Computed values

Within r²SCAN, ordered Sc₄.₅Al₁.₅N in P3̄m1 (ε_biax = -1.5% in the (0001) plane) is found to have a density of states within about 0.4 eV of the Fermi level of 0.747 states/eV per atom, an energy relative to the unstrained cell of 6.128 meV/atom and a mean in-plane stress, positive in tension of -3.534 GPa. PtV₃TiZr in R3m was studied in r²SCAN, where its energy of formation equals -0.42 eV/atom. Within LDA, Li₂MgSiS₂Se₂ in P1 is found to have a calculated band gap of 2.56 eV. Within MS-PBEl, Ti₃S₂Te₄ in P3m1 (remark: doubtful: it includes the strain energy of another functional's geometry) is found to have an energy of formation of -0.93 eV/atom. Within r²SCAN, Pd₅Co₃ in P4/mmm (ε_biax = -3% in the (001) plane) (remark: doubtful) is found to have an energy relative to the unstrained cell of 22.01 meV/atom. SnPt₆Ti in P4/mmm was studied in TM, where its volume equals 15.5 Å³/atom. Zn₂CoY₃ in P4/mmm (at 3 gigapascals) was studied in GGA-PBEsol, where its volume equals 19.7 Å³/atom. Ta3Mn2Pd in P4/mmm was studied in MACE-MPA-0 (machine-learned potential), where its lowest optical phonon at the zone centre (negative if imaginary) equals 58.61 cm⁻¹. Within r²SCAN, ZnPd₃Sc₂Si₄ in P4̄m2 is found to have a calculated band gap of 0.00 eV. Within MACE-MPA-0+D3(BJ) (machine-learned potential), ordered AlP₀.₈₇₅As₀.₁₂₅ in Fmm2 is found to have a bulk modulus of 102 GPa. PbZn3Se3Te in Pmm2 (on the lattice of PbCd3Se3Te) was studied in r²SCAN, where its calculated smallest direct gap equals 1.692 eV. Within PET-OMat-S (machine-learned potential), FeSmGe in P4/nmm is found to have a shear modulus (Hill average) of 35.88 GPa, a Young's modulus (Hill average) of 93.03 GPa, an elastic constant C11 of 154.2 GPa, an elastic constant C12 of 42.50 GPa, an elastic constant C13 of 59.36 GPa and an elastic constant C33 of 80.64 GPa. Within r²SCAN, L12 Ir₃Sc is found to have a density of 17.16 g/cm³, a mean distance to the nearest neighbour of 2.771 Å, a lattice constant a of 3.918 Å and a mean distance from the Sc site to its 12 nearest neighbours of 2.771 Å. ordered Ge₀.₈₇₅Si₀.₁₂₅ in P4̄3m was studied in MACE-MPA-0 (machine-learned potential), where its energy of formation equals 0.00 eV/atom. Sn₃HfO₈ in Cmmm (ε_biax = -1.5% in the (100) plane) was studied in MACE-MPA-0+D3(BJ) (machine-learned potential), where its energy relative to the unstrained cell equals 8.395 meV/atom and its mean in-plane stress, positive in tension equals -7.484 GPa. Mn₈Ge in I4/mmm (ε_biax = -0.8% in the (001) plane) was studied in r²SCAN, where its lattice constant a equals 7.391 Å, its lattice constant c equals 3.548 Å, its density equals 8.775 g/cm³, its mean distance to the nearest neighbour equals 2.351 Å, its shortest distance from Mn to its first shell of neighbours equals 2.308 Å and its longest distance from Mn to its first shell of neighbours equals 2.610 Å. RuTiZrBa₃O₉ in Amm2 (same cell size and shape as Sr₃ZrTiRuO₉) was studied in HSE06, where its density of states within about 0.4 eV of the Fermi level equals 0.244 states/eV per atom. Within mBEEF, Cu₃Ti in Pm3̄m is found to have a volume of 13.0 Å³/atom. C₄H₃N₃ in Pc (at 1.5 gigapascals) was studied in r2SCAN+D3(BJ), where its longest distance from C to its first shell of neighbours equals 1.402 Å and its change in volume equals -8.769 %. Sn₄PdNiOs₂Ta₄ in I4̄ (+3% biaxial strain in (001), no Poisson relaxation) was studied in HSE06, where its calculated smallest direct gap equals 1.294 eV, its energy relative to the unstrained cell equals 40.70 meV/atom and its mean in-plane stress, positive in tension equals 10.49 GPa. Within PBEsol+SOC, UNi5Si3 in P4/mmm (remark: doubtful) is found to have a net moment of 0.00 μB/atom. Within HSE06+BSE, CH3SiNO in Pnma is found to have a binding energy of the lowest direct exciton of 2.952 eV, an energy of the lowest bright exciton of 6.153 eV and a refractive index at 589 nm with excitons of 1.672. ScOI in Pmmn was studied in HSE06+D3(BJ), where its calculated band gap equals 3.21 eV. Sn₂CrO₆ in P4₂/mnm (uniaxial [110] strain of -2.4%) was studied in MACE-MPA-0 (machine-learned potential), where its volume equals 11.5 Å³/atom.